Computed values

| Crystal | Symmetry | Method | Result | measured |
|---|---|---|---|---|
| Mg6Pd4ZnCdSi4 | No. 8 | DFT-r2SCAN | formation energy -0.40 eV/atom | - |
| ZnPbTeO6 | No. 149 | PET-OMat-S (machine-learned potential) | elastic constant C44 64.14 GPa; Poisson's ratio (Hill average) 0.275; longitudinal speed of sound in a polycrystal 5.137 km/s; transverse speed of sound in a polycrystal 2.862 km/s; elastic Debye temperature 407.8 K | - |
| NbIrCoCu | F-43m | MACE-MPA-0 (machine-learned potential) | elastic constant C11 208.4 GPa; elastic constant C12 214.6 GPa; elastic constant C44 128.2 GPa | - |
| monoclinic calcium acetylide-III | - | DFT-PBEsol | mean electronic relative permittivity 4.084; long-wavelength refractive index (mean over directions) 2.021 | CaC2 (tetragonal, I4/mmm): refractive index = 1.75 (at 589 nm, single value) |